Simulation summary

Formula & Space group & System & Method & Remark & Bulk modulus B [GPa] \\
\hline
Hf$_{3}$WCo$_{2}$Ge$_{3}$ & Amm2, orthorhombic & - & SevenNet-0 (machine-learned potential) & doubtful: it relaxed to a cell whose proportions differ from the given one's by over 8% & 173 \\
Zr2TaSb & P4/mmm & - & PET-OMat-S (machine-learned potential) & - & 122 \\
BaBi4O6Br2 & I4/mmm & - & rVV10 & - & 46 \\
RuRhCo$_{2}$Al$_{4}$ & I4/mmm, tetragonal & - & PET-OMat-S (machine-learned potential) & - & 182 \\
LaOs$_{2}$Zn$_{2}$C & P4/mmm, tetragonal & - & DFT-r2SCAN & - & 175 \\
MnNi$_{5}$Al & P4/mmm, tetragonal & - & DFT-r2SCAN & not the ground state; doubtful & 155 \\
TaNbInB & P-3m1, trigonal & - & DFT-r2SCAN & - & 161 \\
Pb$_{7}$SnTe$_{8}$ & Fm-3m, cubic & - & MACE-MPA-0 (machine-learned potential) & - & 38 \\
ordered Mg$_{0.25}$Zn$_{0.75}$Te & P-4m2, tetragonal & - & DFT-PBEsol & - & 46 \\
ScAuPd$_{4}$ & F-43m, cubic & - & DFT-PBEsol & - & 169 \\
TiNb$_{2}$Ru$_{4}$Al & R3m, rhombohedral & R3m order with 25% unlike pairs & SevenNet-l3i5 (machine-learned potential) & - & 240 \\
TiSe$_{5}$ & Cmcm, orthorhombic & - & PET-MAD-S 1.6+D3(BJ) (machine-learned potential) & - & 28 \\
Li$_{3}$CrO$_{3}$H$_{3}$ & R3, rhombohedral & - & DFT-PBEsol & - & 49 \\
Ag$_{12}$In$_{3}$Sn & P4/mmm, tetragonal & - & PET-OMat-S (machine-learned potential) & - & 75 \\
IrAu3 & Pm-3m & - & DFT-PBEsol & - & 214 \\
CsNaPo & P4/nmm, tetragonal & - & PET-MAD-S 1.6 (machine-learned potential) & - & 13 \\